DFT results

We ran LAK on r2SCAN geometries on a Ga atom (bonded to 4 O; 3.71 Å from the defect) at an O vacancy (charge 0; the missing O was bonded to 1 In and 3 Zn; nearest metals In at 1.4 Å, Zn at 1.7 Å, Zn at 2.1 Å, Zn at 2.4 Å and Ga at 3.7 Å) in amorphous InGaZnO4 (cooled at 270 K/ps) (remark: such values missed their lab check; a learned potential made the glass; the sign means little, as η is near 1) and found that its NQCC C_Q for Ga-71 is 11.4 MHz.